First-principles data

## gas-phase dissociation SiH2(OiPr) → SiH(OiPr) + H
ωB97M-V//ωB97X-D3(BJ) results
remark: not checked against measurements
dissociation energy at 0 K: 2.16 eV

## reaction AlH2I(g) → AlH2(g) + I(g)
ωB97M-V//ωB97X-D3(BJ) results
remark: not checked against measurements
dissociation energy at 0 K: 3.61 eV

## reaction SF4(g) → SF3(g) + F(g)
PBE0-D3(BJ)//ωB97X-D3(BJ) results
remark: not checked against measurements
dissociation energy at 0 K: 3.88 eV

## reaction SnH3(NH2)(g) → SnH2(NH2)(g) + H(g)
CCSD(T)//ωB97X-D3(BJ) results
remark: not checked against measurements
dissociation energy at 0 K: 3.12 eV

## reaction NiHF(g) → NiH(g) + F(g)
PBE0-D3(BJ)//ωB97X-D3(BJ) results
remark: not checked against measurements
dissociation energy at 0 K: 4.28 eV

## reaction AsCl2(NCO)(g) → AsCl(NCO)(g) + Cl(g)
CCSD(T)//ωB97X-D3(BJ) results
remark: not checked against measurements
dissociation energy at 0 K: 3.17 eV

## vapor-phase WF3(NH2) splitting into neutral WF3 and NH2 fragments
PBE0-D3(BJ)//ωB97X-D3(BJ) results
remark: not checked against measurements; a ground state's spin is unsure
dissociation energy at 0 K: 3.55 eV

## the gas-phase dissociation SbO → Sb + O
PBE0-D3(BJ)//ωB97X-D3(BJ) results
remark: not checked against measurements
dissociation energy at 0 K: 4.01 eV

## reaction GeCl2(PH3)(g) → GeCl(PH3)(g) + Cl(g)
ωB97M-V//ωB97X-D3(BJ) results
remark: not checked against measurements
dissociation energy at 0 K: 3.94 eV

## gas-phase dissociation AlH2(NMe2) → AlH2 + NMe2
CCSD(T)//ωB97X-D3(BJ) results
remark: not checked against measurements
dissociation energy at 0 K: 4.13 eV

## reaction TaCl3Br(g) → TaCl2Br(g) + Cl(g)
ωB97M-V//ωB97X-D3(BJ) results
remark: not checked against measurements; a ground state's spin is unsure
dissociation energy at 0 K: 4.45 eV

## the gas-phase dissociation SnCl(OEt) → Sn(OEt) + Cl
PBE0-D3(BJ)//ωB97X-D3(BJ) results
remark: not checked against measurements
dissociation energy at 0 K: 4.16 eV

## gas-phase dissociation HfF4(OMe2) → HfF3(OMe2) + F
ωB97M-V//ωB97X-D3(BJ) results
remark: not checked against measurements
dissociation energy at 0 K: 7.05 eV

## gas-phase dissociation SnMe2(vinyl) → SnMe2 + C2H3
r²SCAN-D4//ωB97X-D3(BJ) results
remark: not checked against measurements
dissociation energy at 0 K: 1.96 eV

## the gas-phase dissociation AlCl2(dmae) → AlCl2 + dmae, dmae: 2-dimethylaminoethoxo
B2GP-PLYP-D3(BJ)//ωB97X-D3(BJ) results
remark: not checked against measurements
dissociation energy at 0 K: 6.27 eV

## the gas-phase dissociation AsH2(SMe) → AsH(SMe) + H
CCSD(T)//ωB97X-D3(BJ) results
remark: not checked against measurements
dissociation energy at 0 K: 2.85 eV